[HSE06 on r²SCAN geometries] amorphous indium gallium zinc oxide with an atomic ratio of In:Ga:Zn = 1:4:1, Zn atom (bonded to 4 O; 3.22 Å from the defect) at interstitial H (charge -1; as a hydroxyl; nearest metals Zn at 2.7 Å, In at 2.7 Å, In at 3.1 Å, Zn at 3.2 Å and Ga at 3.3 Å) (remark: such values missed their lab check; a learned potential made the glass; metals trap two of the electrons, and in HSE06 such forms are almost never as stable as charge +1): quadrupole coupling C_Q of ⁶⁷Zn = 17.6 MHz
[r2SCAN] amorphous indium gallium zinc oxide with an atomic ratio of In:Ga:Zn = 1:3:6, Zn atom (bonded to 4 O; to 5 O without the defect; 2.36 Å from the defect) at an O vacancy (charge 0; the missing O was bonded to 1 Ga and 3 Zn; nearest metals Ga at 1.6 Å, Zn at 1.6 Å, Zn at 2.1 Å, Zn at 2.4 Å and Ga at 3.4 Å) (remark: such values missed their lab check; a learned potential made the glass): quadrupole coupling C_Q of ⁶⁷Zn = 39.7 MHz, field-gradient asymmetry η = 0.71
[r2SCAN] amorphous indium gallium zinc oxide with an atomic ratio of In:Ga:Zn = 5:1:6, Zn atom (bonded to 4 O; 3.75 Å from the defect) at an O vacancy with one H 2.1 Å away (charge -1; as H on metal; the missing O was bonded to 2 In and 2 Zn; the metals nearest to the vacant site are In at 1.4 Å, Zn at 2.2 Å, Zn at 2.6 Å, Zn at 2.7 Å and In at 2.7 Å) (remark: such values missed their lab check; a learned potential made the glass; the structure isn't a minimum in HSE06; it may ionize in a larger cell; metals trap two of the electrons, and in HSE06 such forms are almost never as stable as charge +1): quadrupole coupling C_Q of ⁶⁷Zn = 15.1 MHz, field-gradient asymmetry η = 0.32
[LAK on r²SCAN geometries] amorphous gallium zinc oxide with an atomic Ga:Zn ratio of 2:1, Zn atom (neighbours O at 1.96, 2.00 and 2.14 Å; H at 1.63 Å; nearest metal Ga at 2.86 Å; 1.63 Å from the defect) at an O vacancy holding one H (charge +1; as H on metal; the missing O was bonded to 2 Ga and 2 Zn; nearest metals Zn at 1.9 Å, Ga at 1.9 Å, Zn at 2.4 Å, Ga at 2.4 Å and Zn at 3.4 Å) (remark: such values missed their lab check; a learned potential made the glass): quadrupole coupling C_Q of ⁶⁷Zn = 24.5 MHz, field-gradient asymmetry η = 0.35
[r2SCAN] amorphous indium zinc oxide with an atomic In:Zn ratio of 1:3, Zn atom (with a share of the trapped electrons; neighbours O at 1.90 and 2.05 Å; nearest metal Zn at 2.45 Å; 1.75 Å from the defect) at an O vacancy (charge 0; the missing O was bonded to 1 In and 3 Zn; nearest metals Zn at 1.8 Å, Zn at 1.9 Å, In at 2.2 Å, Zn at 2.8 Å and Zn at 3.4 Å) (remark: such values missed their lab check; a learned potential made the glass): quadrupole coupling C_Q of ⁶⁷Zn = 39.8 MHz, field-gradient asymmetry η = 0.69
[LAK on r²SCAN geometries] amorphous indium zinc oxide with an atomic In:Zn ratio of 1:2, Zn atom (bonded to 4 O; 3.36 Å from the defect) at interstitial H (charge -1; as a hydroxyl; nearest metals Zn at 2.7 Å, In at 2.7 Å, Zn at 2.8 Å, Zn at 3.1 Å and Zn at 3.1 Å) (remark: such values missed their lab check; a learned potential made the glass; it may ionize in a larger cell; metals trap two of the electrons, and in HSE06 such forms are almost never as stable as charge +1; includes a lasting rearrangement of the glass): quadrupole coupling C_Q of ⁶⁷Zn = 17.5 MHz
[r2SCAN] amorphous gallium zinc oxide with an atomic Ga:Zn ratio of 1:5, Zn atom (bonded to 4 O; 3.48 Å from the defect) at an O vacancy (charge +2; the missing O was bonded to 1 Ga and 2 Zn; nearest metals Zn at 1.8 Å, Zn at 1.8 Å, Ga at 2.9 Å, Zn at 3.1 Å and Zn at 3.5 Å) (remark: such values missed their lab check; a learned potential made the glass): quadrupole coupling C_Q of ⁶⁷Zn = 19.8 MHz, field-gradient asymmetry η = 0.43
[r2SCAN] amorphous Ga-Zn oxide (Ga:Zn = 1:2), Zn atom (bonded to 4 O and 1 H; to 4 O without the defect; 1.96 Å from the defect) at interstitial H (charge -1; as H on metal; nearest metals Zn at 1.6 Å, Zn at 2.0 Å, Zn at 2.7 Å, Zn at 2.9 Å and Zn at 3.0 Å) (remark: such values missed their lab check; a learned potential made the glass; usually not the lowest form at this charge; includes a lasting rearrangement of the glass): quadrupole coupling C_Q of ⁶⁷Zn = 20.0 MHz, field-gradient asymmetry η = 0.40
[r2SCAN] amorphous gallium zinc oxide with an atomic Ga:Zn ratio of 1:1, Zn atom (bonded to 4 O; 3.58 Å from the defect) at an O vacancy holding one H (charge -1; as H on metal; the missing O was bonded to 2 Ga and 1 Zn; nearest metals Ga at 1.4 Å, Ga at 2.0 Å, Zn at 2.0 Å, Ga at 3.3 Å and Ga at 3.5 Å) (remark: such values missed their lab check; a learned potential made the glass; metals trap two of the electrons; includes a lasting rearrangement of the glass): quadrupole coupling C_Q of ⁶⁷Zn = 26.7 MHz, field-gradient asymmetry η = 0.42
[LAK on r²SCAN geometries] amorphous indium gallium zinc oxide with an atomic ratio of In:Ga:Zn = 1:3:2, Zn atom (bonded to 4 O; 2.67 Å from the defect) at interstitial H (charge +1; as a hydroxyl; nearest metals Ga at 2.3 Å, Zn at 2.4 Å, Zn at 2.5 Å, Zn at 2.7 Å and Ga at 2.9 Å) (remark: such values missed their lab check; a learned potential made the glass; includes a lasting rearrangement of the glass): quadrupole coupling C_Q of ⁶⁷Zn = 32.2 MHz
[HSE06 on r²SCAN geometries] amorphous Ga-Zn oxide (Ga:Zn = 5:1), Zn atom (bonded to 5 O; to 4 O without the defect; 3.09 Å from the defect) at an O vacancy with one H 2.8 Å away (charge -1; as H on metal; the missing O was bonded to 3 Ga; the metals nearest to the vacant site are Ga at 1.5 Å, Ga at 1.6 Å, Ga at 2.3 Å, Ga at 2.9 Å and Ga at 3.1 Å) (remark: such values missed their lab check; a learned potential made the glass; metals trap two of the electrons): quadrupole coupling C_Q of ⁶⁷Zn = 12.8 MHz
[HSE06 on r²SCAN geometries] amorphous indium gallium zinc oxide with an atomic ratio of In:Ga:Zn = 2:1:3, Zn atom (bonded to 4 O; 2.57 Å from the defect) at an O vacancy holding two H (charge +2; as one H on metal and a hydroxyl; the missing O was bonded to 2 In and 2 Zn; nearest metals In at 2.1 Å, In at 2.2 Å, Zn at 2.6 Å, Zn at 3.1 Å and Zn at 3.2 Å) (remark: such values missed their lab check; a learned potential made the glass): quadrupole coupling C_Q of ⁶⁷Zn = -23.5 MHz
[r2SCAN] amorphous indium gallium zinc oxide with an atomic ratio of In:Ga:Zn = 2:1:2, Zn atom (bonded to 5 O; 3.52 Å from the defect) at interstitial H (charge +1; as a hydroxyl; nearest metals Ga at 2.4 Å, Zn at 2.4 Å, Ga at 2.9 Å, Zn at 3.0 Å and In at 3.3 Å) (remark: such values missed their lab check; a learned potential made the glass): quadrupole coupling C_Q of ⁶⁷Zn = -14.2 MHz, field-gradient asymmetry η = 0.73
[LAK on r²SCAN geometries] amorphous form of InGaZnO4, Zn atom (bonded to 4 O; 2.63 Å from the defect) at an O vacancy holding one H (charge -1; as H on metal; the missing O was bonded to 1 In and 2 Ga; nearest metals Ga at 1.7 Å, Ga at 1.8 Å, In at 2.4 Å, Zn at 2.8 Å and Zn at 3.2 Å) (remark: such values missed their lab check; a learned potential made the glass; metals trap two of the electrons, and in HSE06 such forms are almost never as stable as charge +1; the sign means little, as η is near 1): quadrupole coupling C_Q of ⁶⁷Zn = -28.2 MHz
[r2SCAN] amorphous indium zinc oxide with an atomic In:Zn ratio of 1:1, Zn atom (bonded to 4 O; 3.47 Å from the defect) at an O vacancy (charge +2; the missing O was bonded to 4 In; nearest metals In at 1.7 Å, In at 2.5 Å, In at 2.7 Å, In at 2.7 Å and Zn at 3.5 Å) (remark: such values missed their lab check; a learned potential made the glass; the structure isn't a minimum in HSE06): quadrupole coupling C_Q of ⁶⁷Zn = 14.0 MHz, field-gradient asymmetry η = 0.84
[r2SCAN] amorphous indium gallium zinc oxide with an atomic ratio of In:Ga:Zn = 3:1:1, Zn atom (bonded to 4 O; 2.40 Å from the defect) at interstitial H (charge +1; as a hydroxyl; nearest metals Zn at 2.4 Å, In at 2.6 Å, In at 2.7 Å, In at 2.8 Å and In at 3.4 Å) (remark: such values missed their lab check; a learned potential made the glass; the sign means little, as η is near 1): quadrupole coupling C_Q of ⁶⁷Zn = -13.0 MHz, field-gradient asymmetry η = 0.96
[HSE06 on r²SCAN geometries] amorphous indium gallium zinc oxide with an atomic ratio of In:Ga:Zn = 3:2:1, Zn atom (bonded to 5 O at 2.01 to 2.11 Å), pristine structure from quench run 7 (remark: such values missed their lab check; a learned potential made the glass): quadrupole coupling C_Q of ⁶⁷Zn = 18.6 MHz
[HSE06 on r²SCAN geometries] amorphous In-Zn oxide (In:Zn = 5:1), Zn atom (bonded to 5 O at 1.98 to 2.49 Å), defect-free, quenched sample 7 (remark: such values missed their lab check; a learned potential made the glass): quadrupole coupling C_Q of ⁶⁷Zn = -17.3 MHz
[LAK on r²SCAN geometries] amorphous indium gallium zinc oxide with an atomic ratio of In:Ga:Zn = 1:2:1, Zn atom (with a share of the trapped electrons; neighbours O at 1.94, 2.09 and 2.33 Å; nearest metal Ga at 2.49 Å; 1.63 Å from the defect) at an O vacancy (charge 0; the missing O was bonded to 2 Ga and 1 Zn; nearest metals Zn at 1.6 Å, Ga at 1.7 Å, Ga at 2.3 Å, Ga at 2.8 Å and Zn at 3.7 Å) (remark: such values missed their lab check; a learned potential made the glass; the sign means little, as η is near 1): quadrupole coupling C_Q of ⁶⁷Zn = -28.8 MHz, field-gradient asymmetry η = 0.94
[HSE06 on r²SCAN geometries] amorphous indium zinc oxide with an atomic In:Zn ratio of 1:5, Zn atom (neighbours O at 2.00, 2.02 and 2.08 Å; H at 1.67 Å; nearest metal Zn at 2.58 Å; 1.67 Å from the defect) at an O vacancy holding one H (charge -1; as H on metal; the missing O was bonded to 4 Zn; nearest metals Zn at 1.7 Å, Zn at 1.8 Å, Zn at 1.9 Å, Zn at 2.1 Å and Zn at 3.2 Å) (remark: such values missed their lab check; a learned potential made the glass; it may ionize in a larger cell; metals trap two of the electrons, and in HSE06 such forms are almost never as stable as charge +1): quadrupole coupling C_Q of ⁶⁷Zn = -9.3 MHz, field-gradient asymmetry η = 0.53
[LAK on r²SCAN geometries] amorphous In-Zn oxide (In:Zn = 2:1), Zn atom (bonded to 4 O; 2.78 Å from the defect) at interstitial H (charge +1; as a hydroxyl; nearest metals In at 2.6 Å, In at 2.7 Å, In at 2.7 Å, Zn at 2.8 Å and In at 2.9 Å) (remark: such values missed their lab check; a learned potential made the glass; includes a lasting rearrangement of the glass): quadrupole coupling C_Q of ⁶⁷Zn = -30.0 MHz